Computed values

AgCoO2 (space group R-3m), (11-20) surface, 4.3 Å film
functional: DFT-PBEsol
work function φ: 4.6 eV

Co3Al8 (100) surface (space group C2/m), 4.0 Å thick layer
functional: DFT-r2SCAN
work function φ: 4.3 eV

LaRhGe3 (100) surface (space group I4mm), 4.4 Å thick layer
functional: WC
work function φ: 4.1 eV

NiCuAl2 (010) surface (space group Cm), 5.8 Å thick layer
functional: DFT-r2SCAN
work function φ: 4.2 eV

TiMo (space group Cmmm), (010) surface, 9.3 Å film
functional: DFT-PBE
work function φ: 4.6 eV

TiTaC2 (space group R-3m), (11-20) surface, 7.7 Å film
functional: DFT-r2SCAN
work function φ: 3.9 eV

Mg10CdPb (10-10) surface (space group P-62m), 9.5 Å thick layer
functional: DFT-PBEsol
work function φ: 3.6 eV

Pd2GeSi (space group Pmn21), (100) surface, 3.4 Å film
functional: DFT-PBEsol
work function φ: 4.8 eV

Mo3InSe3 (0001) surface (space group P6_3/m), 6.7 Å thick layer
functional: DFT-r2SCAN
work function φ: 4.4 eV

WMoTe3S, nanosheet
functional: DFT-PBEsol
remark: doubtful
work function φ: 4.2 eV

AuBiTe4 (100) surface (space group P2/m), 17.6 Å thick layer
functional: DFT-PBEsol
work function φ: 5.1 eV

SnSeTe (11-20) surface (space group P3m1), 8.3 Å thick layer
functional: DFT-PBEsol
work function φ: 4.8 eV

BiSb3Se2Te4, neutral antimony-on-selenium antisite defect (SbSe) (next to 1 Bi and 5 Sb) in a sheet, 20-site supercell
functional: HSEsol
work function φ: 5.1 eV

TaMoSe4, neutral vacant molybdenum site (VMo) in a sheet, 36-site supercell
functional: DFT-PBE
work function φ: 5.4 eV

CoNiSi2, thin (110)-oriented layer, ~9 Å thick ({110} of the parent tetragonal lattice), outermost Co replaced by Cu
functional: DFT-PBE
work function φ: 4.6 eV

NbWSi4 (space group P21/m), (010) surface, 4.6 Å film
functional: DFT-PBE
work function φ: 4.4 eV

PtPdSi2 (010) surface (space group Pmc2_1), 12.2 Å thick layer
functional: vdW-DF
work function φ: 4.6 eV

RuNiAl2 (110) surface (space group P4/mmm), 4.2 Å thick layer
functional: DFT-PBE
work function φ: 4.8 eV

Li2Ga (010) surface (space group Cmcm), 4.7 Å thick layer
functional: DFT-PBEsol
work function φ: 3.3 eV

Ru3Sb (111) surface (space group Pm-3m), 9.0 Å thick layer
functional: RPBE
work function φ: 4.1 eV

WMoSi4 (space group C2/m), (100) surface, 15.7 Å film
functional: DFT-PBE
work function φ: 4.5 eV

ZrTi5N6 (100) surface (space group C2/m), 6.4 Å thick layer
functional: DFT-PBEsol
work function φ: 3.1 eV

NbWS2Se2 (space group Cm), nanosheet, 1L nanosheet
functional: PBE+D3(BJ)
remark: doubtful
work function φ: 5.8 eV

Cu2SeTe (space group Pmm2), nanosheet, number of layers: 3
functional: r2SCAN+rVV10
remark: doubtful
work function φ: 5.4 eV